[ωB97M-V//r2SCAN+rVV10] amorphous Si₃N₄ with surface densities of 4.3 NH₂ and 4.3 NH per nm², reaction N-[C3H7Cl2Si]* + Hf(NMe2)4 → N-Hf(NMe2)3* + [C3H7Cl2Si]NMe2 (Hf(NMe2)4 = tetrakis(dimethylamido)hafnium) at a full inhibitor layer of trichloro(propyl)silane (bound by Si(nPr)Cl3 + H* → SiC3H7Cl2* + HCl; 2.6 per nm²), less one molecule per cell,, supercell area of 1.16 nm² (remark: not checked against measurements; a higher saddle may lie on the way; from a constrained structure, not a true saddle; its edge-sharing tetrahedra may be unusually reactive; one patch of a glass that a learned potential made; the slab has a lower form): ETS relative to the separated reactants = 1.68 eV, ETS − EIS, with the adsorbed state as initial state (IS) = 2.40 eV
[HSE06-D3(BJ)//r2SCAN+rVV10] amorphous Al2O3 with 7.2 OH per nm², reaction OH* + AcOH → OAc* + H2O (AcOH = acetic acid), 1.11 nm² cell (remark: r2SCAN+rVV10 missed its lab check on barriers; one patch of a glass that a learned potential made; the slab has a lower form): ETS relative to the separated reactants = -0.87 eV